Calculated properties

Crystal & Functional & Remark & Optical dielectric constant & Static relative permittivity \\
\hline
57.6HfO2–37.7SiO2–4.7Ta2O5 glass (mol%) & r²SCAN+rVV10 & a learned potential made the glass & 3.40 & 11.6 \\